At the DFT-PBEsol level, ZnAg₂SiSe₂Te₂ [C2] (remark: doubtful: the gap is so narrow that the bands may be inverted) shows a CBM effective mass of 0.06 m₀.
According to DFT-r2SCAN, Rh₄Ti₄Sb₃As [P4̄3m] has a CBM effective mass of 0.61 m₀.